Calculated properties

| compound | symmetry | method | result |
|---|---|---|---|
| tetragonal Ca₄Cu₃Am₂O₈Cl₄ | I4/mmm | r2SCAN+U+rVV10 | mean Bader charge on calcium atoms 1.59 e; mean Bader charge on copper atoms 1.04 e; mean Bader charge on americium atoms 2.09 e; mean Bader charge on oxygen atoms -1.30 e; mean Bader charge on chlorine atoms -0.81 e |
| hexagonal Ti₄ZnGaN₂ | P-6m2 | r²SCAN | B_0 162 GPa |
| fcc Co | - | r²SCAN | volume-normalised absorption cross-section of a small spherical particle in water over 400–700 nm 15 μm²/μm³; volume-normalised absorption cross-section of a small spherical particle in water over 700–1350 nm 4.0 μm²/μm³ |
| monoclinic C₁₄H₁₂BBrN₂O₂ | C2/m | r2SCAN+rVV10 | formation energy relative to the convex hull 248 meV per atom; atomisation energy per atom 5.18 eV per atom; mass per unit volume 1.67 g/cc |
| hexagonal CaAu₆Zn₄ | P-6m2 | r²SCAN | atomic volume 18 Å³ per atom |
| AgNO3 | Pbca | r²SCAN | V_zz(Ag) 4.70 ×10²¹ V/m²; Ag-site field-gradient asymmetry parameter 0.72; V_zz(N) -0.89 ×10²¹ V/m²; N-site field-gradient asymmetry parameter 0.35; abs(C_Q) for N 0.438 MHz; maximum nitrogen nuclear quadrupole resonance (NQR) frequency 0.367 MHz |
| Sc3FeGe3 | C2/m | r²SCAN | Ge 4p PDOS per atom integrated over occupied states 3.2; occupied Ge 4p band centre relative to E_F -3.00 eV |
| orthorhombic LaCoAl₂ | Cmcm | r²SCAN | ρλ product along the least favorable axis 23.3 ×10⁻¹⁶ Ω m² |